## AgIn (space group P4/nmm)
HSE03+SOC results
remark: doubtful
average Fermi velocity: 10.40 10⁵ m/s

## Ag3Al (space group Cmmm), keeping the Zn3Al lattice
optPBE-vdW results
remark: doubtful
average Fermi velocity: 9.803 10⁵ m/s